r2SCAN meta-GGA run on Si dangling bond (backed by three C) with N in place of the Si near the interface of SiO2 on the polar faces of 4H-SiC (model 3), depth 0.7 Å in the 4H-SiC, SiO₂ on Si-face (0001), interface 1 (remark: one site in one model; not checked against measurements) finished: passivation reaction energy (negative if exothermic) exchanging atoms with N2 molecules and Si (Fermi level at mid-gap of 4H-SiC) = 3.06 eV